Calculated properties

1. a single Au adatom on Ag(111) under 3% of biaxial tension: r²SCAN+rVV10 nearest Ag neighbor distance at the minimum-energy binding site 2.69 Å, adatom z coordinate at its ground-state site, with the clean surface's topmost atom at z = 0 2.00 Å, Bader charge q in the most favorable site -0.34 e, adatom local spin magnetic moment, magnitude, by Hirshfeld analysis at the energetically most favorable site 0.00 μ_B, hcp-site energy referenced to the fcc site 0.019 eV